{"compound": "hydroxylated β-Ga2O3(010), with 5.8 terminal OH and 5.8 bridging OH per nm²", "system": "surface Ga atom (bonded to 5 O, and to O of the adsorbate; 1.8 Å below the adsorbate-free surface's top heavy atom) beside reacted acetylacetone (enol) (split into C5H7O2 (on Ga) and H (on O)), coverage 0.73 per nm²", "method": "r2SCAN on r2SCAN+rVV10 geometries", "remark": "other products may be lower", "Bader charge on Ga in the ground state [e]": 2.01, "Q_Bader of Ga (final state, incl. core-hole charge) [e]": 2.44}